Computed values

Cu2HgGeSe2Te2 (space group Fmm2), neutral Se-on-Ge antisite, 32-atom cell by DFT (r2SCAN) → electronic density of states near the Fermi level (within about 0.4 eV) 0.218 states/eV per atom
Ni$_3$InSnS$_2$ (space group R-3m) by DFT-LDA → electronic density of states near the Fermi level (within about 0.4 eV) 0.509 states/eV per atom